First-principles data

According to rev-vdW-DF2, SiH4 adsorbed on Ir(111) precovered with 7.8 Si per nm² (1.03 nm² cell) has an intra-adsorbate Si–H bond length of 1.49 Å. According to rev-vdW-DF2, SiH<sub>4</sub> on Rh(111) with 9.9 preadsorbed Si atoms per nm² (lateral cell area: 1.01 nm²) has an intra-adsorbate Si–H bond length of 1.49 Å. According to rev-vdW-DF2, SiH3Cl adsorbed on Si-terminated C54-TiSi2(111) precovered with 8.8 Si per nm² (1.36 nm² cell) has an intra-adsorbate Si–H bond length of 1.49 Å and an intra-adsorbate Si–Cl bond length of 2.08 Å. According to rev-vdW-DF2, SiHN(C(CH3)(NCH3))(CH3) adsorbed on Ru(10-11) (remark: some starts fell apart, so it may be short-lived) has an intra-adsorbate Si–H bond length of 1.52 Å. At the rev-vdW-DF2 level, SiH4 adsorbed on Si-terminated hexagonal MoSi2(10-11) shows an intra-adsorbate Si–H bond length of 1.49 Å. At the rev-vdW-DF2 level, SiHN(C(CH<sub>3</sub>)(NCH<sub>3</sub>))(CH<sub>3</sub>)/Si-terminated NiSi<sub>2</sub>(111) shows an intra-adsorbate Si–H bond length of 1.50 Å. According to rev-vdW-DF2, SiHOCH(CH<sub>2</sub>N(CH<sub>3</sub>)<sub>2</sub>)(CH<sub>3</sub>)/δ-Ni<sub>2</sub>Si(100) (Ni-terminated, cell axes b < a < c) has an intra-adsorbate Si–H bond length of 1.50 Å. According to rev-vdW-DF2, SiHOCH<sub>3</sub>(ads) on TaSi<sub>2</sub>(10-12) with Si termination (remark: the surface itself rearranges) has an intra-adsorbate Si–H bond length of 1.63 Å.